DFT (PBE) predicts that a Ga substitutional on Sn ($\mathrm{Ga_{Sn}}$) (site 3 of 3) in Ge$_5$Sn$_3$ [Pm] (Ga doping level: 16.7%) has a mean density of states in a window of roughly ±0.4 eV centred on E$_F$ of 0.170 states/eV per atom.
r2SCAN meta-GGA predicts that CaIr$_3$O$_8$Sr [R3m] has a mean density of states in a window of roughly ±0.4 eV centred on E$_F$ of 0.451 states/eV per atom.